DFT results

glassy InGaZnO4, O atom (of a hydroxyl; neighbours Ga at 1.88 Å (which has 4 O), Zn at 2.28 Å (5 O), In at 2.31 Å (3 O); H at 1.021 Å; 1.02 Å from the defect) at interstitial H (charge -1; as a hydroxyl; nearest metals Ga at 2.3 Å, Ga at 2.5 Å, Zn at 2.8 Å, In at 2.9 Å and In at 3.0 Å) | r2SCAN ΔSCF (remark: a learned potential made the glass; it may ionize in a larger cell; metals trap two of the electrons, and in HSE06 such forms are almost never as stable as charge +1; includes a lasting rearrangement of the glass; without the cell's charged background, about 0.2 eV higher per unit of positive charge) | O 1s BE shift vs. mean O BE of the defect-free film 1.08 eV
amorphous HfO2 with 6.7 OH per nm², dimethylbis(methylcyclopentadienyl)hafnium adsorbed on a full inhibitor layer of bis(dimethylamino)dimethylsilane (bound by SiMe2(NMe2)2 + H* → SiC4H12N* + C2H7N; 1.7 per nm²), 1.19 nm² cell | r2SCAN+rVV10 (remark: crowded by its periodic images; one patch of a glass that a learned potential made) | nearest-neighbour distance from the molecule's C to inhibitor H 2.64 Å | Hf height of the precursor above the pristine layer's top heavy atom 1.5 Å | sum of the Bader net atomic charges over the adsorbed molecule -0.01 e
silanol-terminated alpha-quartz SiO2 (0001) surface (9.7 geminal OH/nm²) after a HF uptake of 0.7 molecules/nm², 1.44 nm² cell | r2SCAN+rVV10 | change in the vacuum level from the unmodified surface, with potentials aligned deep in the slab -0.26 eV